Calculated properties

Task: estimate the r²SCAN+rVV10 result for MnAuAg (I4mm).
Answer: theoretical energy band gap 0.00 eV

Task: estimate the PBEsol result for a substitutional Mn impurity at the W site in tungsten(VI) oxide (Pm-3m) (1 of 8 replaced) (remark: doubtful).
Answer: energy of substitution 6.19 eV

Q: What does PBEsol give for a neutral vacant N site (4-fold site) in palladium nickel nitride PdNi<sub>3</sub>N (Cm) (30 atoms per supercell, pure elements as reference)?
A: The ΔE<sub>f</sub> is 0.48 eV.

Q: What does r²SCAN give for neutral antisite Ga on the Mo sublattice in Mo<sub>6</sub>PtGa intermetallic (Pm-3) (32-atom supercell)?
A: The DOS within ~0.4 eV of E<sub>F</sub> is 0.670 states/eV per atom.

Q: What does r²SCAN+SOC give for a substitutional Tl impurity at the Al site in AuAl intermetallic (Pnma) (6.25% Tl-doped)?
A: The DOS within ~0.4 eV of E<sub>F</sub> is 0.238 states/eV per atom.

Q: What does r²SCAN give for the (100) surface of CaPdGa2Ge (I4mm) (8.2 Å film)?
A: The DOS within ~0.2 eV of E<sub>F</sub> is 0.297 states/eV per atom.

Q: What does HSE06 give for the lithium zinc silicide Li<sub>2</sub>ZnSi (P6<sub>3</sub>/mmc)?
A: The DOS within ~0.2 eV of E<sub>F</sub> is 0.068 states/eV per atom.

Q: What does SOGGA give for a (100) slab of LaAg<sub>2</sub>Al<sub>2</sub> intermetallic (I4/mmm) (6.7 Å thick film)?
A: The DOS within ~0.2 eV of E<sub>F</sub> is 0.770 states/eV per atom.

Q: What does SevenNet-l3i5 (machine-learned potential) give for HfTeH<sub>2</sub> (R3m)?
A: The c<sub>44</sub> is 41.61 GPa, the Poisson's ratio from the Hill-averaged bulk and shear moduli is 0.323, the polycrystalline longitudinal sound velocity is 3.679 km/s, the speed of sound (shear waves, polycrystal) is 1.883 km/s and the Debye characteristic temperature from elastic data is 256.4 K.

Task: estimate the PBEsol result for Ni substituting for Pt in NbRhPtCu (I-4m2) (1 in 8).
Answer: DOS within ~0.4 eV of E<sub>F</sub> 0.442 states/eV per atom

Task: estimate the r²SCAN+rVV10 result for a neutral vacant Ni site in hafnium zirconium nickel silicide Hf<sub>2</sub>ZrNi<sub>4</sub>Si<sub>4</sub> (C2/m) (33 atoms per supercell, pure elements as reference) (remark: doubtful: it includes the strain energy of another functional's geometry).
Answer: ΔE<sub>f</sub> 2.22 eV

Task: estimate the HSE06 result for a (001)-oriented potassium dithiomolybdate surface (C2/c) (8.2 Å thick film).
Answer: electron affinity (EA) 3.03 eV

Q: What does r²SCAN give for a neutral P vacancy (next to 4 Al) in GaAl3P4 (Amm2) (32-atom cell)?
A: The average outward movement of the atoms coordinating the defect site is -0.155 Å and the largest atomic shift in the host crystal is 0.339 Å.

Task: estimate the r²SCAN result for a substitutional Mn impurity at the Nb site in cubic perovskite BaNbO<sub>3</sub> (Pm-3m) (12.5% Mn-doped).
Answer: length of lattice vector a 4.106 Å, average nearest-neighbor distance at the 6-coordinate dopant site 2.148 Å and volume change per atom 0.421 %

Q: What does PBEsol give for a (11-20)-oriented SrCoAsO<sub>6</sub> surface (P312) (9.7 Å thick film)?
A: The electron affinity (EA) is 6.63 eV.

Q: What does PBEsol+SOC give for a (010) slab of lithium nickel oxide Li<sub>2</sub>NiO<sub>3</sub> (C2/m) (4.2 Å thick film)?
A: The γ<sub>surf</sub> is 2.32 J m⁻².

Task: estimate the PBEsol result for a neutral Ba-on-In antisite in Ba2SrIn (P4mm) (32-atom cell).
Answer: DOS within ~0.4 eV of E<sub>F</sub> 1.220 states/eV per atom

Q: What does r²SCAN give for Sr<sub>3</sub>SiCl<sub>2</sub> (C2/m)?
A: The length of lattice vector a is 7.666 Å, the length of lattice vector b is 13.39 Å and the unit-cell parameter c is 4.562 Å.

Q: What does PBEsol give for a substitutional Sr impurity at the Ba site in barium uranate (Pbcm) (1 of 4 replaced)?
A: The energy of substitution is 0.10 eV.

Task: estimate the PBEsol result for a (010) slab of Ta<sub>3</sub>W<sub>2</sub>Mo intermetallic (Cmmm) (13.6 Å thick film).
Answer: γ<sub>surf</sub> 3.07 J m⁻²

Q: What does LDA give for the (10-10) surface of Ti2Ni3Cu3 (R32) (9.8 Å film)?
A: The DOS within ~0.2 eV of E<sub>F</sub> is 0.669 states/eV per atom.

Task: estimate the HSE06 result for Fe<sub>5</sub>Co<sub>3</sub> intermetallic (I4/mmm).
Answer: total magnetic moment per atom 2.44 μ_B/atom

Task: estimate the MACE-MPA-0 (machine-learned potential) result for neutral interstitial Te in MgCd<sub>3</sub>Se<sub>2</sub>Te<sub>2</sub> (P3m1) (48 atoms per supercell, pure elements as reference).
Answer: ΔE<sub>f</sub> 1.06 eV

Task: estimate the TM result for CoPd<sub>2</sub>Al<sub>3</sub> intermetallic (P4/mmm) (remark: doubtful: it includes the strain energy of another functional's geometry).
Answer: formation enthalpy -0.74 eV per atom